DFT results

rhombohedral VTa2WC3 (R3m)
functional: DFT (LDA)
remark: doubtful: it includes the strain energy of another functional's geometry
formation energy from the elements: -0.44 eV atom⁻¹

cubic CuMg3O4 (Pm-3m)
functional: DFT-HSE06
average DOS within approximately ±0.4 eV of the Fermi level: 0.135 states/eV per atom
maximum phonon frequency at Γ (simulation cell): 569.0 cm^-1

monoclinic HgCu2SiS4 (Pc), shear strain of +1.5% between the [001] and [010] directions
functional: DFT-HSE06
calculated minimum direct band gap: 1.958 eV
total energy per atom referenced to zero strain: 0.371 meV atom⁻¹
tangential stress: 0.407 GPa

B-type yttrium oxide, ε_[100] = +1.5%, uniaxial
functional: DFT-PBEsol
lowest optical phonon frequency at Γ (imaginary shown as negative): 91.05 cm^-1

monoclinic TiSiP2 (Pm)
functional: PET-OMAD-S (machine-learned potential)
remark: without LO-TO splitting
ω_max(Γ): 499 cm^-1

orthorhombic GaNi4Y (Cmmm)
functional: GAM
V/N: 14.5 Å³/atom

monoclinic SnCd2Se3S (Cm)
functional: DFT-r2SCAN
mean high-frequency relative permittivity: 6.026
n_avg (long-wavelength limit, mean over directions): 2.455

tetragonal Al2GaInSb4 (I-4)
functional: BLYP
remark: doubtful: it includes the strain energy of another functional's geometry
formation energy from the elements: -0.28 eV atom⁻¹

Sn2CGe (P63mc), -1.2% biaxial strain in the (10-10) plane
functional: DFT-r2SCAN
V/N: 21.7 Å³/atom

orthorhombic GaMn2Y2 (Cmmm)
functional: MACE-MPA-0 (machine-learned potential)
K_0: 61 GPa

tetragonal In4CuAu (I422)
functional: PET-OMat-S (machine-learned potential)
C44: 1.20 GPa
Poisson's ratio from the Hill-averaged bulk and shear moduli: 0.465

hexagonal Al9Pt2Sr (P6/mmm)
functional: DFT-HSE06
lowest optical phonon frequency at Γ (imaginary shown as negative): -101.4 cm^-1

monoclinic Hg2SnRb2Te4 (C2/m)
functional: MS0
remark: doubtful: the gap is so narrow that the bands may be inverted
direction-averaged hole mass m_h (harmonic mean): 0.756 m₀

monoclinic cuprous aluminum tetrachloride (C2)
functional: r²SCAN+D3(BJ)
static dielectric constant ε_0: 4.4

TiAgB (Cmcm), +2.4% biaxial strain in the (100) plane, other dimensions held
functional: DFT-PBEsol
average DOS within approximately ±0.2 eV of the Fermi level: 0.441 states/eV per atom
total energy per atom referenced to zero strain: 16.25 meV atom⁻¹
mean biaxial stress (tension positive): 8.250 GPa

monoclinic GaTlSrP2 (C2/m)
functional: SOGGA11
formation energy from the elements: -0.57 eV atom⁻¹